Simulation summary

C8H6N3NaO2 (C2/c)
functional: r2SCAN+rVV10
shear elastic modulus: 7.5 GPa
Young's modulus: 19.8 GPa
transverse contraction ratio: 0.31
mass per unit volume: 1.68 g/cm^3
bulk modulus B: 16.9 GPa
universal anisotropy: 3.5